Simulation summary

1. cubic perovskite BaNbO3 (Pm-3m): AM05 density of states within about 0.4 eV of the Fermi level 0.287 states/eV per atom
2. Hf2NiCu3Al2(11-20) slab (P3m1, No. 156), 8.3-Å-thick slab: hybrid DFT (HSE06) density of states within about 0.2 eV of the Fermi level 0.541 states/eV per atom
3. AgIn2Te3I (Cm), (010) surface, 11.1 Å film: DFT (r2SCAN) calculated smallest direct gap 1.083 eV
4. Sc2IrO6 (P42/mnm), (001) surface, 18.7 Å film: HSEsol+SOC calculated band gap 0.00 eV
5. SrYMg4Pt2 (Pm): hybrid DFT (HSE06) calculated band gap 0.00 eV
6. zirconium triselenide (P2_1/m, No. 11), iron at the zirconium position (FeZr), sublattice concentration 1/8: r2SCAN+rVV10 lattice constant a 5.396 Å, lattice constant b 3.760 Å, lattice constant c 9.580 Å, mean distance from the doped site to its 8 nearest neighbours 2.791 Å, change in volume per atom 0.106 %
7. Y8C4Bi (C2/m, No. 12): DFT (LDA) density of states within about 0.4 eV of the Fermi level 0.754 states/eV per atom
8. Sc4Rh2AuCu (R-3m): hybrid DFT (HSE06) density of states within about 0.2 eV of the Fermi level 0.449 states/eV per atom
9. YbCuBi (P63mc), (10-10) surface, 11.9 Å film: DFT (r2SCAN) (remark: doubtful) density of states within about 0.2 eV of the Fermi level 2.613 states/eV per atom
10. BaAu2GaSi (P4/nmm, No. 129): OFR2 density of states within about 0.4 eV of the Fermi level 0.501 states/eV per atom
11. Ru3Rh (P6_3/mmc, No. 194), platinum at the ruthenium position (PtRu), sublattice concentration 1/18: PET-OMat-S (machine-learned potential) substitution energy 0.08 eV
12. CdHg4S2Se3 (I-4m2, No. 119): PET-OMat-S (machine-learned potential) energy of formation -0.26 eV per atom
13. In2SeS (Pmn21), (110) surface, 3.8 Å film: hybrid DFT (HSE06) ionization potential 6.02 eV
14. GaAl3P2As2 (Cmm2, No. 35), neutral phosphorus-on-arsenic antisite (PAs), supercell size: 32 atoms, reference: pure elements: PET-OMat-S+D3(BJ) (machine-learned potential) defect formation energy -0.32 eV
15. Sr2BiNbO6 (R3, No. 146): hybrid DFT (HSE06) calculated widest gap near the Fermi level 4.216 eV, calculated gap between filled and empty levels 4.216 eV
16. Ge11C (C2, No. 5): DFT (r2SCAN) hole mass (harmonic mean over directions) 0.412 m_e
17. RuCoCu2Al6 (P3m1, No. 156): HSE12s density of states within about 0.4 eV of the Fermi level 0.314 states/eV per atom
18. ScRu2P2 (I4/mmm, No. 139): hybrid DFT (HSE06) calculated band gap 0.00 eV
19. YNbN2 (P6_3/mmc, No. 194), zirconium at the niobium position (ZrNb), sublattice concentration 1/8: DFT (r2SCAN) substitution energy -0.84 eV
20. Ge2SbS3 (P2_1/m, No. 11): rVV10 volume 25.1 Å³ per atom
21. Be4CoAl (F-43m, No. 216), palladium at the cobalt position (PdCo), sublattice concentration 1/8: r2SCAN+rVV10 net spin moment of the cell 1 μB, largest spin moment on one atom 0.165 μB
22. V2ZrCrN4 (Pmmm, No. 47): DFT-PBEsol (remark: doubtful) bulk modulus 269 GPa
23. LiLuTe2 (P-3m1, No. 164), neutral missing tellurium atom (VTe), supercell size: 36 atoms, reference: pure elements: SevenNet-0 (machine-learned potential) defect formation energy 2.73 eV
24. La2AlSi (Amm2), (010) surface, 6.7 Å film: DFT (LDA) work function 3.29 eV